According to r²SCAN+rVV10, orthorhombic InGaN2 (100) [wurtzite (11-20)]/cubic MgAl2O4 (100) has a shortest distance across of 1.88 Å.
At the r²SCAN+rVV10 level, hexagonal Mg (10-10)/cubic Dy2O3 (110) shows a shortest distance across of 1.99 Å and an interface dipole of 2.34 eV.
At the r²SCAN+rVV10 level, fcc Cu (100)/tetragonal NiF2 (100) shows a shortest distance across of 2.06 Å and an interface dipole of -1.28 eV.
According to r²SCAN+rVV10, tetragonal WSi2 (101)/trigonal SrZn2As2 (10-11) has a shortest distance across of 2.33 Å and an interface dipole of 1.69 eV.